Simulation summary

* tetragonal Ca4In5N4 (space group #139): r²SCAN+rVV10 enthalpy of formation -0.7 eV/atom
* orthorhombic Na7(HPO4)2(PO4) (space group #31): DFT (r2SCAN) energy relative to the most stable decomposition products 40 meV atom⁻¹
* orthorhombic TiTaO4 (space group #65): r²SCAN+rVV10 magnetic moment per atom 0.1 μ_B/atom
* hexagonal Hf2N2Se (space group #194), temperature: 300: Boltzmann equation in PET-MAD, on a structure that the potential relaxed and DFT didn't Tr(κ_L)/3 at room temperature (BTE, ML interatomic potential) 11.83 W/m-K, κ_L along the highest-κ_L direction (BTE, MLIP, 300 K) 14.71 W/m-K, lattice thermal conductivity along the least conductive direction at room temperature (BTE, machine-learned potential) 6.06 W/m-K, lattice thermal conductivity anisotropy ratio κ_max/κ_min at room temperature (BTE, machine-learned potential) 2.43, mean phonon thermal conductivity κ_ph at room temperature for isotopically pure material (Boltzmann transport, machine-learned force field) 12.52 W/m-K, mean frequency-normalised phonon linewidth at room temperature from MLIP-based Boltzmann transport 0.8 %
* orthorhombic RbCuSe (space group #63): r²SCAN+rVV10 enthalpy of formation -0.8 eV/atom
* cubic Pt2Be (space group #225): DFT (r2SCAN) theoretical electronic band gap 0.0 eV
* orthorhombic CaZn2 (space group #74): phonons alone in PBEsol, at 300 K electronic mean free path ℓ at room temperature 7.8 nm
* cubic ordered LaAs0.25P0.75 (space group #221), temperature: 300: a constant relaxation time in r²SCAN with spin-orbit coupling thermopower of the undoped material at room temperature -91 μV/K
* tetragonal Ac2O2Te (space group #139): r²SCAN, averaged at 300 K average effective mass of holes 0.63 m_e
* Na6Ba2CdO6 (space group P-31m): hybrid DFT (HSE06) theoretical electronic band gap 3.1 eV
* monoclinic Cs2SnH2F4 (space group #12): r²SCAN+rVV10 mean atomic volume 19 Å3/atom
* monoclinic Na2CrH2F8 (space group #12): r²SCAN+U mean atomic volume 11 Å3/atom
* rhombohedral Sc2AsSe (space group #166): DFT (PBEsol) square-wire resistivity ρ (w = 8 nm, T = 300 K) 35.2 μΩ cm
* berlinite (aluminum phosphate) (space group #152): r²SCAN+rVV10 min ω_opt(Γ) 56 cm-1, wavenumber of the highest vibrational mode at the Brillouin zone center with TO–LO splitting 1243 cm-1
* tetragonal potassium hexafluorostannate (space group #136): DFT (r2SCAN) total (electronic + ionic) dielectric constant 4
* tetragonal cesium tetraiodogallate (space group #82): r²SCAN+rVV10 magnetic moment per atom 0.0 μ_B/atom
* hexagonal Ca3HfBi5 (space group #193): r²SCAN+rVV10 density 8.59 g/cm3, cohesive energy 3.55 eV/atom, total density of states (TDOS) at E_F 0.519 per eV per atom
* cubic perovskite BaMoO3 (space group Pm-3m): DFT (PBEsol) density 7.25 g/cm3, total density of states (TDOS) at E_F 0.36 per eV per atom [observed: density = 7.08 g/cm³ (cubic perovskite, theoretical density)]
* Na2BaH3Br (space group I4mm): DFT (r2SCAN) density 3.12 g/cm3, energy relative to the most stable decomposition products 86 meV atom⁻¹, cohesive energy 2.59 eV/atom
* orthorhombic CuAuGa8 (space group #65): DFT (r2SCAN) density 7.42 g/cm3, energy relative to the most stable decomposition products 73 meV atom⁻¹, cohesive energy 3.03 eV/atom, total density of states (TDOS) at E_F 0.29 per eV per atom
* orthorhombic TlPb2BiTe4 (space group #65): r²SCAN, of the electrons alone birefringence Δn 0.101, optical refractive index 4.895
* trigonal BaGaSn (space group #156): DFT (r2SCAN) density 5.64 g/cm3, energy relative to the most stable decomposition products 9 meV atom⁻¹, cohesive energy 3.38 eV/atom, total density of states (TDOS) at E_F 0.43 per eV per atom
* tetragonal Y2Mg4Cd2Te (space group #139): DFT (r2SCAN) (remark: the magnetic order is undecided) maximum atomic magnetic moment μ_max 0.36 μ_B, magnetization 0.07 T, modulus of the electron spin polarization P(E_F) 17 %, ferromagnetic stabilization energy relative to the lowest competing magnetic order 1 meV per magnetic atom
* cubic Li2ZnGe (space group #216): DFT (r2SCAN) magnetic moment per atom 0.0 μ_B/atom
* K2PtP2 (space group Cmcm): r²SCAN+rVV10 (remark: without LO-TO splitting) highest phonon wavenumber at q = 0 (without LO–TO splitting) 504 cm-1
* cubic Li2HgSn (space group #216): DFT (r2SCAN) enthalpy of formation -0.4 eV/atom
* cubic ZrMnAs (space group #216): DFT (r2SCAN) magnetic moment per atom 0.7 μ_B/atom
* rhombohedral AuAlGeTe3 (space group #160): r²SCAN+rVV10 density 6.53 g/cm3, energy relative to the most stable decomposition products 158 meV atom⁻¹, cohesive energy 3.29 eV/atom
* CaYMg2 (space group Fm-3m): DFT (r2SCAN) enthalpy of formation -0.1 eV/atom
* spinel Y2ZnSe4: r²SCAN+rVV10 density 5.00 g/cm3, energy relative to the most stable decomposition products 47 meV atom⁻¹, cohesive energy 4.78 eV/atom
* rhombohedral K2BiCuCl6 (space group #146): r²SCAN+rVV10 total (electronic + ionic) dielectric constant 7
* NaOs2O2Br6 (space group Immm): optB86b-vdW magnetic moment per atom 0.0 μ_B/atom